Calculated properties

* tetragonal Os<sub>2</sub>Al<sub>3</sub> (I4/mmm, no. 139), isolated 0.66 nm thick (110) slab, conduction along [1-1-1] at 300 K, 3 atomic planes thick: r2SCAN (remark: not checked against measurements) ballistic conductance per unit width G/W 5.67 G₀/nm, specific ballistic conductance G<sub>b</sub>/A 0.666 ×10¹⁵ S/m², ballistic conductance per unit area relative to bulk 2.22, σ/σ<sub>bulk</sub> (same constant τ) 1.96
* Si(100)-(2×1) with the dangling bond of every dimer atom saturated by one H, Cl atom (bonded to Ta; Cl-Ta 2.25 Å) of intact adsorbed TaCl5, coverage 0.85 × 10¹⁴ cm⁻²: HSE06 ΔSCF on r2SCAN+rVV10 geometries (remark: not checked against measurements) E<sub>B</sub>(Cl 2p3/2) minus mean E<sub>B</sub> of the 5 Cl bonded to Ta in gaseous TaCl<sub>5</sub> -1.38 eV
* polar orthorhombic Hf<sub>0.5</sub>Zr<sub>0.5</sub>O<sub>2</sub>(111) thin film (space group Pca2_1) with platinum (111) top and bottom electrodes shorted together, 6 cation planes thick, ordered alloy, fcc Pt strained to fit the film, abrupt single-domain model, polarization counted from cubic fluorite, with 1/2 N added for each outermost cation at its top interface, polarized away from the top interface: r2SCAN+rVV10 (remark: not checked against measurements; an electrode reconstructed) out-of-plane E-field in the film (negative if depolarizing) -2.9 MV/cm
* hydroxylated (101) face of α-cristobalite SiO<sub>2</sub> with 4.9 OH nm⁻² present as single silanols, band of the Si-O stretch of O bonded to Mg and Si (the lower in wavenumber of 2 such; one mode per cell) at the reacting site before the step Mg-O-H* + Hf(NMe2)4 → Mg-O-Hf(NMe2)3* + HNMe2 (earlier: MgCp2 binds at O-H and loses Cp as CpH, then H2O replaces the grafted group's Cp with OH, releasing CpH), slab model with a cell area of 1.6 nm²: r2SCAN+rVV10 (remark: not checked against measurements; other bonds also changed, which the equation doesn't show) I<sub>IR</sub> per cell (E ⊥ surface) 91 km/mol
* wurtzite zinc oxide (P6<sub>3</sub>mc, no. 186), defect pair of a Li-for-Zn substitution and a Cu-for-Zn substitution, charge -1, spin 1/2, about Cs symmetry, nucleus: Zn with 4 O at 1.95 to 1.98 Å, 3.25 Å from the atom with the most spin: r2SCAN on HSE06 geometries (remark: the isotropic part lacks core polarization) isotropic part of the zinc-67 hyperfine coupling 1.31 MHz, ⁶⁷Zn anisotropic hyperfine constant b (A∥ = a + 2b) 0.58 MHz
* amorphous In-Zn oxide (In:Zn = 2:1), H atom (of a hydroxyl; nearest O at 0.972 and 2.06 Å; its O has In at 2.17 Å (which has 6 O), In at 2.20 Å (6 O)) at interstitial H (charge -1; as a hydroxyl; nearest metals In at 2.4 Å, In at 2.6 Å, Zn at 2.7 Å, Zn at 2.7 Å and In at 2.8 Å): HSE06 on r2SCAN geometries (remark: such values missed their lab check, which had only other elements; a learned potential made the glass; it may ionize in a larger cell; metals trap two of the electrons, and in HSE06 such forms are almost never as stable as charge +1) nuclear quadrupole coupling constant C_Q of ²H 0.281 MHz, electric field gradient asymmetry parameter 0.04
* Si<sub>2</sub>N<sub>2</sub>O (amorphous, surface groups per nm²: 1.7 NH<sub>2</sub>, 3.4 OH, 3.4 NH), etch step (*NH)(*O)SiF2 + HF(g) + H2O(g) → (*O)SiF3···*NH2 + H2O(g) (HF adding across the Si-N back bond, with H2O as the proton's relay; once the site has reacted with 1 HF), reactant geometry at the Si center: r(Si-F) = 1.58, 1.60 Å, r(Si-O) = 1.62 Å, r(Si-N) = 1.68 Å, in-plane cell area 1.18 nm²: RPBE//r2SCAN+rVV10 (remark: not checked against measurements; one patch of a glass that a learned potential made; one site of one small amorphous model; the surface is metastable, as it has a lower form) combined adsorption energy E<sub>ads</sub> of both molecules in the pre-reaction complex (negative if favourable) -0.92 eV
* gas-phase insertion Pt(MeCp)(CH3)3 + GeH2 → Pt(GeH2CH3)(MeCp)(CH3)2: ωB97X-D3(BJ) r(Pt···C) in the product (cleaved bond) 3.56 angstrom, Mayer bond order (MBO) of the cleaved Pt–C bond in the product 0.00, new Pt–Ge bond length in the product 2.37 angstrom, Mayer's bond order for the new platinum-germanium bond in the reaction product 0.85, new Ge–C bond length in the product 1.96 angstrom, Mayer's bond order for the new germanium-carbon bond in the reaction product 1.06
* aqueous [Ge(C2H4O2)(OH)3]⁻, trigonal bipyramidal, singlet, ligand bound by 2 alcohol O; ligand, in any protonation state: ethylene glycol: B3LYP-D4/C-PCM with 12 explicit outer waters mean interatomic distance from Ge to the ligand's alcoholic O 1.867 angstrom, average Ge–O distance to the hydroxo ligands 1.846 angstrom, number of solute–outer water hydrogen bonds with the solute as donor 3, number of HOH···solute hydrogen bonds from the outer waters 9
* aqueous cleavage of the Si-N bond of Si(OSi(OH)3)(OH)2-NHSiH3 (a cluster model of nitride with silica on it) by OH⁻ with N(CH3)4⁺, extra explicit H2O: 3, etchant: 1 mol/L, preassociated, mechanism: associative: ωB97M-V/C-PCM//B3LYP-D4 (remark: this method missed its lab check) ΔG of the reactant complex vs. separated reactants (25 °C) -47.9 kJ mol⁻¹, G<sub>rel</sub> of the Si–O bond-forming, H-transfer transition state TS1 (25 °C, zero at separated reactants) 3.1 kJ mol⁻¹, Gibbs free energy at 25 °C of adduct intermediate Int1 referenced to the infinitely separated reactants -20.8 kJ mol⁻¹, ΔG(separated reactants → TS2) at 25 °C (H transfer) 6.5 kJ mol⁻¹, Gibbs energy ΔG of the 2nd intermediate (addition complex) relative to the infinitely separated reactants at 25 °C -10.9 kJ mol⁻¹, ΔG of the product complex vs. separated reactants (25 °C) -64.6 kJ mol⁻¹
* aqueous oxidation of the Si-H bond of SiH3-H by peracetic acid with HF, one-step oxidation by 1 molar preassociated etchant with 3 added explicit waters: ωB97M-V/SMD//B3LYP-D4 (remark: this method missed its lab check; the change with temperature is unreliable) ΔG‡ at 80 °C (maximum rise in G from the reactants or any prior minimum) 148.0 kJ mol⁻¹, log10 of the per-bond transition state theory rate in s⁻¹ at 80 °C with 1 M preformed etchant complex -9.0
* the aqueous cleavage of the Si-Ge bond of Si(GeH3)2(OH)-GeH3 (a cluster model of SiGe) by HF with H3O⁺, 3 further explicit waters, etchant at 1 mol/L, its parts already together, an alternative to the lowest path found, associative path: ωB97M-V/C-PCM//B3LYP-D4 (remark: this method missed its lab check; ωB97M-V's barriers for Ge and SiGe are far above those from measured etch rates) ΔG‡ at 25 °C (maximum rise in G from the reactants or any prior minimum) 124.8 kJ mol⁻¹
* amorphous InGaZnO4, In atom (with a share of the trapped electrons; neighbours O at 2.16, 2.17, 2.22, 2.26 and 2.30 Å; nearest metal In at 3.03 Å; 1.9 Å from the defect) at an O vacancy with one H 2.4 Å away (charge -1; as H on metal; the missing O was bonded to 3 In and 1 Ga; the metals nearest to the vacant site are Ga at 1.4 Å, In at 1.9 Å, In at 2.1 Å, In at 2.5 Å and Ga at 3.4 Å): LAK on r2SCAN geometries (remark: such values missed their lab check, which had only other elements; a learned potential made the glass; it may ionize in a larger cell; metals trap two of the electrons, and in HSE06 such forms are almost never as stable as charge +1; the sign means little, as η is near 1) quadrupole coupling constant C_Q of ¹¹⁵In -86 MHz, electric field gradient asymmetry parameter 0.90
* tetragonal dititanium nitride (P4<sub>2</sub>/mnm, no. 136), Bi in solid solution, Δμ<sub>i</sub> ≤ 0 and vacancy E<sub>f</sub> ≥ 0 as the only bounds on the rich limits, no limits from other compounds: RPBE on r2SCAN geometries (remark: the same calculation in r2SCAN missed its lab check; this route is in doubt) activation energy for Ti-vacancy-mediated diffusion at equilibrium under Ti-rich conditions, referenced to the most stable site 3.78 eV, activation energy for Ti-vacancy-mediated diffusion at equilibrium under N-rich conditions, referenced to the most stable site 2.01 eV
* hexagonal aluminum nitride (P6<sub>3</sub>mc, no. 186), substitutional C on the N site at a pure-screw threading dislocation (b = c), pure screw, b = [0001] along its own line, minimum-energy core found, single defect in a cell 10.0 Å long along the line: dielectric-dependent r2SCAN hybrid on r2SCAN geometries (remark: the same calculation in r2SCAN missed its lab check in Si) defect–dislocation binding energy for q = -1, positive for attraction 1.54 eV
* β-Ga<sub>2</sub>O<sub>3</sub>(010) with 5.8 terminal (μ1) OH and 5.8 bridging OH per nm², reaction O-H* + ZnEt2 → O-ZnEt* + C2H6 (first ligand exchange), computational cell spanning 1.37 nm^2: transition-state theory on rev-vdW-DF2//r2SCAN+rVV10 (remark: r2SCAN+rVV10 missed its lab check on barriers) log10 of the first-order rate constant in s⁻¹ for barrier crossing from the adsorbed state at 100 °C 8.8, log10 of the first-order rate constant in s⁻¹ for barrier crossing from the adsorbed state at 200 °C 9.7, log10 of the first-order rate constant in s⁻¹ for barrier crossing from the adsorbed state at 300 °C 10.2, log10 of the first-order rate constant in s⁻¹ for barrier crossing from the adsorbed state at 400 °C 10.6
* the product complex of the gas-phase ligand exchange Pt(CH2CHCH2)2 + SiCl(CH3)3 → Pt(CH2CHCH2)Cl + Si(CH2CHCH2)(CH3)3, singlet: ωB97X-D3(BJ) Si–C distance (bond formed in the reaction) 1.89 angstrom, silicon-carbon bond order from Mayer analysis for the bond that the reaction forms 1.03
* SiH<sub>3</sub>Cl* dissociation to SiH<sub>3</sub>* + Cl* over Si-precovered, Si-terminated tetragonal WSi<sub>2</sub>(112) (14.5 adatoms/nm²), periodic surface cell of 1.24 square nanometres: RPBE//rev-vdW-DF2 (remark: the surface itself rearranges; the layer rearranges into a lower form than its reference; an adsorbed state may be short-lived; the search may have missed a lower arrangement of the layer) energy barrier for the surface reaction from the adsorbed initial state 0.59 eV
* amorphous HfO<sub>2</sub> on an amorphous In<sub>3</sub>GaZn<sub>2</sub>O<sub>8</sub> substrate, added N atom (bonded to 1 O at 1.52 Å, 1 Zn at 2.01 Å and 2 Hf at 2.12 to 2.14 Å; 0.2 Å into the amorphous HfO2 from the interface) at an O vacancy with added NH (charge +2; 0.4 Å into the amorphous In3GaZn2O8 from the interface) in a stack: r2SCAN ΔSCF on HSE06 geometries (remark: atoms' shifts narrowly missed their lab check; one small model of the interface; includes a wider rearrangement of the stack; the passivant doesn't stay bonded at the defect; a lower structure may be missing) core-level N 1s binding energy (on a scale that puts the mean O 1s line of the amorphous HfO2 at 531 eV, calibrated to one measured line of each element) 399.14 eV
* bare Ir(111), reaction F* + SiMe3* → SiMe3F (ligand's removal by a reducing agent's fragment; following SiMe3F → SiMe3* + F*; the grafted Si is bonded to one Ir of the surface), 1.02 nm² cell: r2SCAN+rVV10 (remark: not checked against measurements; a higher saddle may lie on the way; other bonds change too) overall barrier height, largest energy difference between any state and a later, higher one, counting desorption 0.61 eV
* polar orthorhombic (Pca21) Hf0.5Zr0.5O2 with Al on 6.25% of the cation sites and Ta on 6.25% of the cation sites, (001) film at -2% biaxial strain, one quasi-random Hf14Zr14Al2Ta2O64 cell, uniform polarization reversal with oxygen crossing the cation planes, through Pbcm: LDA (remark: not checked against measurements) ΔE<sub>sw</sub> (switching barrier) 125.1 meV per formula unit, E<sub>reversed</sub> − E<sub>initial</sub> (dopants fixed in place) 1.7 meV per formula unit, ferroelectric polarization P<sub>s</sub> along c, half of the total reversal 2P_s 70.8 μC cm⁻²
* Cs adatom on freestanding 1H-MoS<sub>2</sub> (monolayer) with one Mo atom substituted by Re: rev-vdW-DF2 on r2SCAN+rVV10 geometries (remark: the same calculation in r2SCAN+rVV10 missed its lab check) binding energy at the most stable site, relative to the free atom (positive = bound) 1.87 eV, relative energy of the permeation transition state (reference: isolated atom) 11.06 eV, ΔE<sub>min</sub> (ref. adatom on pristine sheet) -0.02 eV, E<sub>TS</sub> for penetration vs. adatom on the pristine sheet 12.91 eV
* rhombohedral lanthanum aluminate (R-3c, no. 167), Ru-for-La substitution: DD-RSH-CAM (remark: a further charge may be stable) maximum stable charge state 3 e
* reaction [CH3][N]1[SiH]2[N]([CH3])[C]12[CH3]* → [CH3][N]1[Si]2[N]([CH3])[C]12[CH3]* + H* on Ni(111): RPBE//rev-vdW-DF2 (remark: it probably has a faster way to split) energy barrier for the surface reaction from the adsorbed initial state 0.02 eV, transition-state energy referenced to the vapour-phase reactant -2.42 eV
* C54 TiSi<sub>2</sub> with Mn substituted on Si sites at the (101) twin boundary, one impurity atom per 0.80 nm², a being the shortest cell edge and c the longest: RPBE (remark: not checked against measurements) min E<sub>seg</sub> vs. substitutional solute in bulk TiSi<sub>2</sub> (E<sub>seg</sub> < 0: segregation favored) -0.75 eV
* amorphous indium-zinc oxide (1:5 In:Zn), O atom (bonded to 4 Zn; 3.93 Å from the defect) at interstitial H (charge -1; as a hydroxyl; nearest metals Zn at 2.4 Å, Zn at 2.6 Å, Zn at 2.7 Å, Zn at 2.9 Å and Zn at 3.0 Å): r2SCAN (remark: not checked against measurements; a learned potential made the glass; it may ionize in a larger cell; metals trap two of the electrons, and in HSE06 such forms are almost never as stable as charge +1; without the cell's charged background, about 0.2 eV higher per unit of positive charge; with the core hole its sign may differ) O 1s binding energy shift in the initial-state approximation, relative to the O mean in the pristine film -0.12 eV, initial-state ΔBE(O 1s) vs. the same atom without the defect -0.09 eV
* Zn<sub>2</sub>SnO<sub>4</sub> (P<sub>4122</sub>) with a 3.12% Ge fraction on the Zn sublattice (7.7×10²⁰ cm⁻³), ordered array of neutral impurities, 6 nearest-neighbor O, pure host's r2SCAN lattice, local symmetry 2, spin-orbit coupling neglected: r2SCAN (remark: not checked against measurements; another form is close in energy, and other methods may prefer it) electron–dopant scattering potential (rms matrix element × cell volume) for states 0.63 Å⁻¹ apart and 1.11 eV from the band edge 120 eV Å³
* hydroxyl-covered (0001) face of alpha-Al<sub>2</sub>O<sub>3</sub> with 15.3 bridged OH groups/nm², band of the umbrella of CH3 bonded to Al (the higher in wavenumber of 2 such; 4 modes per cell) at the reacting site after the step O-SiMe3* + Al2Me6 → O-Al2Me5* + SiMe4 (earlier: SiMe3(NMe2) binds at O-H and loses NMe2 as HNMe2), slab model with a cell area of 1.4 nm²: rev-vdW-DF2 (remark: such values missed their lab check in r2SCAN+rVV10; the product may have lower forms) ω<sub>harm</sub> (intensity-weighted mean) 1177 1/cm
* (-111)-oriented monoclinic HfO<sub>2</sub> after surface hydroxylation (2.3 × 10¹⁴ terminal and 2.3 × 10¹⁴ bridging OH groups/cm²), surface Hf atom (bonded to 6 O, and to C of the adsorbate; 1.6 Å below the adsorbate-free surface's top heavy atom) beside the adsorbed product of the step Ni(CO)4 → Ni(CO)3* + CO, coverage 0.76 × 10¹⁴ cm⁻²: r2SCAN ΔSCF on r2SCAN+rVV10 geometries (remark: its lab check passed, but had no case like this; its calibration, in a metal, may not carry over; the product may have lower forms; less sure, as electrons probably drifted into a level that the hole pulls down; less sure for a transition metal in a compound) binding energy E<sub>b</sub> of the hafnium 4f7/2 level with respect to the vacuum level of the surface without adsorbates (calibrated to one measured line) 21.47 eV
* O interstitial near the Ge(001) interface with Al<sub>2</sub>O<sub>3</sub>, 6.3 Å into the amorphous Al2O3 from interface 2, the lower (001) face of Ge against Al2O3, bonded to 1 Al + 1 O at charge 0: HSE06 (remark: one site in one model) net magnetic moment (spin only) in charge state 0 0.00 Bohr magnetons, d(O–O), shortest bond of the O atom, q = 0 1.492 angstrom, IAO atomic charge of O for the defect in charge state 0 -0.46 e
* cubic gallium phosphide, Os-for-Ga substitution, net spin moment: 0 μB for charge +1, 1 μB for charge 0: r2SCAN (remark: such energies were too low in their lab check) vertical photoluminescence energy for electron capture at charge +1 0.90 eV, E<sub>abs</sub> for electron photoemission to the conduction band from q = 0 (vertical) 1.24 eV, vertical PL energy, valence band hole captured by the defect at q = 0 0.61 eV, vertical optical transition energy for hole ionization at q = +1 0.95 eV
* orthorhombic (Pca2_1) Hf<sub>0.5</sub>Zr<sub>0.5</sub>O<sub>2</sub>(001) ferroelectric capacitor with W(110) electrodes at zero bias, 8 cation monolayers, chemically ordered alloy, epitaxially strained bcc W, ideal abrupt monodomain, nonpolar reference cubic fluorite, P up from the bottom to the top electrode, single interstitial H between cation planes 4 and 5 (from the bottom), one per 79 Å² of cell area, charge-neutral, planes counted from the interface P points away from (the bottom): r2SCAN+rVV10 (remark: not checked against measurements) layer-averaged cation Bader charge (cation layer 1) 2.43 e, layer-averaged cation Bader charge (cation layer 2) 2.67 e, layer-averaged cation Bader charge (cation layer 3) 2.67 e, layer-averaged cation Bader charge (cation layer 4) 2.67 e, layer-averaged cation Bader charge (cation layer 5) 2.66 e, layer-averaged cation Bader charge (cation layer 6) 2.67 e